Calculated properties

1. GeSi₂ (P3̄m1, No. 164), As atom occupying a Si lattice site (next to 1 Ge and 3 Si), under -1.2% of biaxial strain in the (0001) plane ({111} on the underlying cubic axes), 1 in 36: DFT (LDA) (remark: doubtful: it includes the strain energy of another functional's geometry) substitutional energy 0.4 eV
2. hafnium titanium silicide HfTiSi₄ (Amm2, No. 38): DFT-PBEsol mean density of states in a window of roughly ±0.2 eV centred on E_F 0.241 states/eV per atom
3. intermetallic AuAg(112̄0) surface (R3̄m, No. 166), 4.3 Å film: vdW-DF mean density of states in a window of roughly ±0.2 eV centred on E_F 0.296 states/eV per atom
4. Ga₃As₂Sb(112̄0) surface (P3m1, No. 156), 8.3 Å film: DFT-PBEsol average nearest-neighbor distance ⟨d_NN⟩ 2.484 Å, vertical distance between the film's topmost and bottommost nuclei 7.190 Å, minimum distance between any two atoms 2.441 Å